DFT results

1. A15 Nb3Sn: DFT-PBEsol density 9.093 g/cc, mean distance to the closest neighbouring atom 2.705 Å, a 5.256 Å, ⟨d_NN⟩ (Sn site, 12-fold coordination) 2.938 Å; vs measured: density 8.92 g/cm³, a = 5.292 Å (A15, stoichiometric composition)